First-principles data

- orthorhombic SrB₅O₇F₃ (Cmc2₁): r²SCAN (remark: signs depend on the cell's orientation) ions' part of the Pockels coefficient (r51) 0.56 pm/V, ions' part of the Pockels coefficient (r13) 0.34 pm/V, ions' part of the Pockels coefficient (r33) -0.07 pm/V, ions' part of the Pockels coefficient (r42) -0.05 pm/V, ions' part of the Pockels coefficient (r23) 0.27 pm/V
- kappa-Al₂O₃: r²SCAN (remark: signs depend on the cell's orientation) ions' part of the Pockels coefficient (r33) 0.25 pm/V, ions' part of the Pockels coefficient (r23) 0.24 pm/V, ions' part of the Pockels coefficient (r13) -0.07 pm/V, ions' part of the Pockels coefficient (r51) 0.06 pm/V, ions' part of the Pockels coefficient (r42) 0.05 pm/V
- tetragonal Cu₄ZrTe₄ (I-42m): r2SCAN and r2SCAN+rVV10 (remark: signs depend on the cell's orientation) ions' part of the Pockels coefficient (r63) -0.34 pm/V, ions' part of the Pockels coefficient (r41) -0.53 pm/V
- rhombohedral P₂TeS₆ (R3): r2SCAN and r2SCAN+rVV10 (remark: signs depend on the cell's orientation) ions' part of the Pockels coefficient (r33) -0.49 pm/V, ions' part of the Pockels coefficient (r22) 1.60 pm/V, ions' part of the Pockels coefficient (r41) 3.33 pm/V, ions' part of the Pockels coefficient (r51) -0.07 pm/V, ions' part of the Pockels coefficient (r11) 0.01 pm/V, ions' part of the Pockels coefficient (r13) -0.03 pm/V
- rhombohedral CdInPSe (R3m): r2SCAN and r2SCAN+rVV10 (remark: signs depend on the cell's orientation) ions' part of the Pockels coefficient (r33) 0.43 pm/V, ions' part of the Pockels coefficient (r22) -0.39 pm/V, ions' part of the Pockels coefficient (r51) 0.00 pm/V, ions' part of the Pockels coefficient (r13) -0.11 pm/V
- BaAl2GeS6 (P1): r²SCAN (remark: signs depend on the cell's orientation) ions' part of the Pockels coefficient (r33) 1.67 pm/V, ions' part of the Pockels coefficient (r22) 0.92 pm/V, ions' part of the Pockels coefficient (r11) 0.35 pm/V, ions' part of the Pockels coefficient (r43) -0.59 pm/V, ions' part of the Pockels coefficient (r21) -0.91 pm/V, ions' part of the Pockels coefficient (r62) -0.68 pm/V
- rhombohedral Li₄Ta₃NbO₁₂ (R3): r²SCAN (remark: signs depend on the cell's orientation) ions' part of the Pockels coefficient (r33) -23.4 pm/V, ions' part of the Pockels coefficient (r51) -12.4 pm/V, ions' part of the Pockels coefficient (r13) -7.72 pm/V, ions' part of the Pockels coefficient (r22) 3.27 pm/V, ions' part of the Pockels coefficient (r11) 0.27 pm/V, ions' part of the Pockels coefficient (r41) 0.02 pm/V
- cubic Zn₄P₆ON₁₂ (I-43m): r²SCAN (remark: signs depend on the cell's orientation) ions' part of the Pockels coefficient (r41) -0.38 pm/V
- tetragonal YScV₂O₈ (I-4m2): r²SCAN (remark: signs depend on the cell's orientation) ions' part of the Pockels coefficient (r13) 3.73 pm/V, ions' part of the Pockels coefficient (r51) 1.28 pm/V
- hexagonal CrN₂ (P-6m2): r²SCAN (remark: signs depend on the cell's orientation) ions' part of the Pockels coefficient (r22) 0.10 pm/V
- AgBi5S8 (F-43m): r2SCAN and r2SCAN+rVV10 (remark: signs depend on the cell's orientation) ions' part of the Pockels coefficient (r41) -1.02 pm/V
- cubic SiO₂ (I-43m): r²SCAN (remark: signs depend on the cell's orientation) ions' part of the Pockels coefficient (r41) -0.04 pm/V
- trigonal W₂MoSe₆ (P3m1): r2SCAN and r2SCAN+rVV10 (remark: signs depend on the cell's orientation) ions' part of the Pockels coefficient (r33) -0.02 pm/V, ions' part of the Pockels coefficient (r51) 0.00 pm/V, ions' part of the Pockels coefficient (r13) 0.00 pm/V, ions' part of the Pockels coefficient (r22) 0.04 pm/V
- orthorhombic BiAlO₃ (Pmc2₁): r²SCAN (remark: signs depend on the cell's orientation) ions' part of the Pockels coefficient (r51) 9.84 pm/V, ions' part of the Pockels coefficient (r33) 7.46 pm/V, ions' part of the Pockels coefficient (r42) 4.55 pm/V, ions' part of the Pockels coefficient (r23) 3.49 pm/V, ions' part of the Pockels coefficient (r13) 2.72 pm/V
- orthorhombic Ca₂ZnAsP (Cmc2₁): r²SCAN (remark: signs depend on the cell's orientation) ions' part of the Pockels coefficient (r23) 0.91 pm/V, ions' part of the Pockels coefficient (r33) 0.01 pm/V, ions' part of the Pockels coefficient (r13) 0.60 pm/V, ions' part of the Pockels coefficient (r51) -0.08 pm/V, ions' part of the Pockels coefficient (r42) -0.23 pm/V
- AgScCr2O8 (I-4m2): r²SCAN (remark: signs depend on the cell's orientation) ions' part of the Pockels coefficient (r13) 7.30 pm/V, ions' part of the Pockels coefficient (r51) 1.72 pm/V
- Na5Dy4Si4O16F (I-4): r²SCAN (remark: signs depend on the cell's orientation) ions' part of the Pockels coefficient (r63) 0.23 pm/V, ions' part of the Pockels coefficient (r41) 0.21 pm/V, ions' part of the Pockels coefficient (r13) -0.26 pm/V, ions' part of the Pockels coefficient (r51) -0.03 pm/V
- monoclinic CdZn₂Te₃ (Cc): r2SCAN and r2SCAN+rVV10 (remark: signs depend on the cell's orientation) ions' part of the Pockels coefficient (r33) -0.38 pm/V, ions' part of the Pockels coefficient (r11) 0.24 pm/V, ions' part of the Pockels coefficient (r62) -0.25 pm/V, ions' part of the Pockels coefficient (r21) -0.27 pm/V, ions' part of the Pockels coefficient (r23) 0.22 pm/V, ions' part of the Pockels coefficient (r42) 0.17 pm/V
- hexagonal LuTa₇O₁₉ (P-6c2): r²SCAN (remark: signs depend on the cell's orientation) ions' part of the Pockels coefficient (r22) -0.23 pm/V
- half-Heusler LuNiSb (F-43m): r²SCAN (remark: signs depend on the cell's orientation) ions' part of the Pockels coefficient (r41) -0.69 pm/V
- monoclinic Ge₂OF₄ (Cc): r2SCAN and r2SCAN+rVV10 (remark: signs depend on the cell's orientation) ions' part of the Pockels coefficient (r33) 5.75 pm/V, ions' part of the Pockels coefficient (r11) 5.13 pm/V, ions' part of the Pockels coefficient (r62) 2.88 pm/V, ions' part of the Pockels coefficient (r53) 2.90 pm/V, ions' part of the Pockels coefficient (r13) -3.54 pm/V, ions' part of the Pockels coefficient (r42) 2.61 pm/V
- monoclinic Ga₃AlN₄ (Pm): r²SCAN (remark: signs depend on the cell's orientation) ions' part of the Pockels coefficient (r11) 1.12 pm/V, ions' part of the Pockels coefficient (r31) -0.65 pm/V, ions' part of the Pockels coefficient (r21) -0.63 pm/V, ions' part of the Pockels coefficient (r62) -0.39 pm/V, ions' part of the Pockels coefficient (r53) -0.39 pm/V, ions' part of the Pockels coefficient (r33) 0.03 pm/V
- tetragonal CaMgSi₂P₄ (I-4): r²SCAN (remark: signs depend on the cell's orientation) ions' part of the Pockels coefficient (r63) -0.52 pm/V, ions' part of the Pockels coefficient (r41) 0.45 pm/V, ions' part of the Pockels coefficient (r51) 0.07 pm/V, ions' part of the Pockels coefficient (r13) -0.55 pm/V
- monoclinic GeTa₂O₆ (Cc): r²SCAN (remark: signs depend on the cell's orientation) ions' part of the Pockels coefficient (r53) 4.63 pm/V, ions' part of the Pockels coefficient (r13) 4.64 pm/V, ions' part of the Pockels coefficient (r33) 4.33 pm/V, ions' part of the Pockels coefficient (r11) 4.09 pm/V, ions' part of the Pockels coefficient (r51) 2.81 pm/V, ions' part of the Pockels coefficient (r31) 2.63 pm/V